r²SCAN predicts that CSi₃ (P3m1) has a density ρ of 2.710 g/cc, a mean nearest-neighbour distance of 2.023 Å, a cell parameter a of 3.410 Å, a c of 17.57 Å and a mean distance between the carbon site and the 4 closest atoms of 2.012 Å.
PET-OMAD-S (machine-learned potential) gives CdS₂SeTeZn₃ (Cm) an enthalpy of formation of -0.57 eV/atom.
MACE-MPA-0+D3(BJ) (machine-learned potential) gives Zn5S2SeTe2 (R3m) an elastic stiffness coefficient c44 of 16.35 GPa, an isotropic Poisson ratio (VRH) of 0.338, a polycrystalline longitudinal sound velocity of 4.077 km/s, an aggregate shear-wave velocity VS of 2.016 km/s and a Debye temperature (elastic) of 234.9 K.
rVV10 gives BrIPb (R-3m) (at 1 GPa) a mean atomic volume of 37.2 Å³/atom.
HSE gives Ir4Sb3AsTe4 (Cm) a bulk modulus B0 of 138 GPa.
r²SCAN+rVV10 gives CrNa₂Se₄Ti (P2/m) a spin polarization near the Fermi level of 99.98 % and a maximum spin magnetic moment on a single atom of 3.175 Bohr magnetons.
HSE predicts that Mn₂Sn₂Y (I4/mmm) (in the unit cell of YMn₂Ge₂) has a calculated bandgap of 0.00 eV.
r²SCAN gives Bi₄Mg₅Sr (P-3m1) (remark: without LO-TO splitting) a top zone-centre optical mode of 237 cm-1.